ScAu5 (Cmmm) by r²SCAN => DOS at the Fermi level 0.35 per eV per atom
Mo3Al2GeSi3 (C2) by r²SCAN => DOS at the Fermi level 0.52 per eV per atom
Ba5Rh2Au (I4/mcm) by r²SCAN => DOS at the Fermi level 0.81 per eV per atom
LiRhCd2 (Fm-3m) by r²SCAN => DOS at the Fermi level 0.33 per eV per atom
ZrNbNi (P21/m) by r²SCAN => DOS at the Fermi level 0.60 per eV per atom
CaLa2Rh (R-3m) by r²SCAN => DOS at the Fermi level 0.95 per eV per atom
Tb5Au2Bi (I4/mcm) by r²SCAN => DOS at the Fermi level 0.80 per eV per atom
Mg2Au2Al (P4/mbm) by r²SCAN => DOS at the Fermi level 0.32 per eV per atom
LaFe2Co2B (Cmm2) by r²SCAN => DOS at the Fermi level 0.46 per eV per atom
CuHgCr4S8 (F-43m) by r²SCAN => DOS at the Fermi level 0.38 per eV per atom
Sr2Ni2Zn15 (R-3m) by r²SCAN => DOS at the Fermi level 0.30 per eV per atom
Sr6Ca2MnFe7O24 (Cmm2) by r²SCAN+U => DOS at the Fermi level 0.11 per eV per atom
SrLa2AlN (P4/mmm) by r²SCAN+rVV10 => DOS at the Fermi level 0.54 per eV per atom
La4Pd3Te8 (P-4m2) by r²SCAN+rVV10 => DOS at the Fermi level 0.14 per eV per atom
Hf2ZrIn (I4/mmm) by r²SCAN => DOS at the Fermi level 0.87 per eV per atom
PdCuGe (C2/m) by r²SCAN => DOS at the Fermi level 0.23 per eV per atom
Ag4Au4Ga (I4/mmm) by r²SCAN => DOS at the Fermi level 0.25 per eV per atom
La2Rh3PtP4 (P-4m2) by r²SCAN => DOS at the Fermi level 0.45 per eV per atom
ScGeSe (P4/nmm) by r²SCAN => DOS at the Fermi level 0.35 per eV per atom
Sc4PdGaAl2 (R-3m) by r²SCAN => DOS at the Fermi level 0.53 per eV per atom
AcHI (R-3m) by r²SCAN+rVV10 => DOS at the Fermi level 0.13 per eV per atom
CsCl-type YIn by r²SCAN => DOS at the Fermi level 0.46 per eV per atom
NbPd5Al (P4/mmm) by r²SCAN => DOS at the Fermi level 0.25 per eV per atom
Ca2Co2AlC (Immm) by r²SCAN => DOS at the Fermi level 0.49 per eV per atom